We ran B3LYP-D4/C-PCM with no outer waters on aqueous [Ti(OH)(H2O)5]²⁺ (octahedral, doublet) and found that its Ti–O(hydroxo) bond length is 1.819 Å, its shortest Ti–OH2 bond length is 2.105 Å and its d_max(Ti–OH2) is 2.204 Å. When the aqueous species Ti(OH)2(H2O)4⁺ (octahedral, doublet) is calculated with B3LYP-D4/C-PCM with no outer waters, the Ti–O(hydroxo) bond length is 1.895 Å, the shortest Ti–OH2 bond length is 2.151 Å and the d_max(Ti–OH2) is 2.254 Å.